Simulation summary

Compound & Symmetry & Functional & Atomic volume [Å^3/atom] \\
\hline
Al$_3$Co$_6$GaSr$_2$ & P-6m2, no. 187 & r²SCAN & 16.4 \\